| Crystal | System | Theory | Remark | Result |
|---|---|---|---|---|
| F in place of one Ti atom 3.8 Å below the Si/Ti-terminated Ti5Si3(0001) surface | F relaxes off the site | rev-vdW-DF2 | - | Δz of F from the topmost clean-surface atoms (positive outward) -4.19 Å; F displacement from the ideal lattice site 1.15 Å; F–Ti NN distance 2.10 Å; F–Si NN distance 2.20 Å; F Bader charge -0.85 e; max. host atom displacement 0.34 Å |
| one F dopant at a first-layer Ru lattice site of the Ru(101̄0) slab | F relaxes off the site | rev-vdW-DF2 | - | Δz of F from the topmost clean-surface atoms (positive outward) 1.16 Å; F displacement from the ideal lattice site 2.06 Å; F–Ru NN distance 2.04 Å; F Bader charge -0.62 e; max. host atom displacement 0.10 Å |
| Cu(100) slab with a single F-for-Cu substitution at 5.4 Å depth | - | rev-vdW-DF2 | - | Δz of F from the topmost clean-surface atoms (positive outward) -5.63 Å; F displacement from the ideal lattice site 0.28 Å; F–Cu NN distance 2.35 Å; F Bader charge -0.73 e; max. host atom displacement 0.04 Å |
| Si-terminated tetragonal MoSi₂(112) surface with one Si atom at 0.5 Å depth replaced by F | F does not stay on-site when relaxed | rev-vdW-DF2 | metastable, as a structure with a displaced host atom lies lower | Δz of F from the topmost clean-surface atoms (positive outward) 0.77 Å; F displacement from the ideal lattice site 1.96 Å; F–Si NN distance 1.71 Å; F Bader charge -0.85 e; max. host atom displacement 0.20 Å |
| W(100) slab with a single F-for-W substitution at 1.5 Å depth | F does not stay on-site when relaxed | rev-vdW-DF2 | metastable, as a structure with a displaced host atom lies over 1 eV lower | Δz of F from the topmost clean-surface atoms (positive outward) -2.60 Å; F displacement from the ideal lattice site 1.13 Å; F–W NN distance 2.16 Å; F Bader charge -0.80 e; max. host atom displacement 0.74 Å |
| substitutional F at the Ni site 5.0 Å below the Ni/Si-terminated NiSi(010) surface | F relaxes to an off-site position, axes chosen so that b < a < c | rev-vdW-DF2 | - | Δz of F from the topmost clean-surface atoms (positive outward) -5.33 Å; F displacement from the ideal lattice site 0.97 Å; F–Si NN distance 1.83 Å; F Bader charge -0.98 e; max. host atom displacement 0.33 Å |
| Al(111) slab with a single F-for-Al substitution at 2.4 Å depth | F does not stay on-site when relaxed | rev-vdW-DF2 | metastable, as the impurity lies lower away from the site | Δz of F from the topmost clean-surface atoms (positive outward) -1.60 Å; F displacement from the ideal lattice site 1.68 Å; F–Al NN distance 2.01 Å; F Bader charge -1.06 e; max. host atom displacement 0.45 Å |
| atomic fluorine on Pt(111) | F at its most stable site, 2.1 atoms/nm² | rev-vdW-DF2 | - | Δz of F from the topmost clean-surface atoms (positive outward) 2.03 Å; F–Pt NN distance 1.98 Å; F Bader charge -0.52 e |
| F_Ti defect at a depth of 2.8 Å in Si/Ti-terminated C54-TiSi₂(131) | fluorine atom shifts off its nominal site on relaxing, crystal axes a < b < c | rev-vdW-DF2 | a host atom moved far off its site | Δz of F from the topmost clean-surface atoms (positive outward) -1.78 Å; F displacement from the ideal lattice site 1.12 Å; F–Si NN distance 1.97 Å; F–Ti NN distance 2.04 Å; F Bader charge -0.85 e; max. host atom displacement 1.29 Å |
| F_Si in TaSi₂(101̄2) (Si termination, depth 4.2 Å) | - | rev-vdW-DF2 | - | Δz of F from the topmost clean-surface atoms (positive outward) -3.87 Å; F displacement from the ideal lattice site 0.47 Å; F–Ta NN distance 2.18 Å; F–Si NN distance 2.62 Å; F Bader charge -0.78 e; max. host atom displacement 0.18 Å |
| F in place of one Ta atom 3.7 Å below the N-terminated ε-TaN(10-11) surface | F relaxes off the site | rev-vdW-DF2 | metastable, as a structure with a displaced host atom lies lower | Δz of F from the topmost clean-surface atoms (positive outward) -4.44 Å; F displacement from the ideal lattice site 1.82 Å; F–Ta NN distance 2.07 Å; F–N NN distance 2.34 Å; F Bader charge -0.71 e; max. host atom displacement 0.26 Å |
| F in place of one Si atom 3.8 Å below the Co/Si-terminated CoSi2(110) surface | - | rev-vdW-DF2 | - | Δz of F from the topmost clean-surface atoms (positive outward) -3.81 Å; F displacement from the ideal lattice site 0.10 Å; F–Co NN distance 2.19 Å; F Bader charge -0.71 e; max. host atom displacement 0.10 Å |
| F_Si in IrSi(011) (Si termination, depth 2.7 Å) | indexed with b < a < c | rev-vdW-DF2 | - | Δz of F from the topmost clean-surface atoms (positive outward) -3.07 Å; F displacement from the ideal lattice site 0.48 Å; F–Ir NN distance 2.18 Å; F–Si NN distance 2.66 Å; F Bader charge -0.65 e; max. host atom displacement 0.25 Å |
| Rh(111) slab with a single F-for-Rh substitution at 4.3 Å depth | - | rev-vdW-DF2 | - | Δz of F from the topmost clean-surface atoms (positive outward) -4.53 Å; F displacement from the ideal lattice site 0.58 Å; F–Rh NN distance 2.32 Å; F Bader charge -0.65 e; max. host atom displacement 0.07 Å |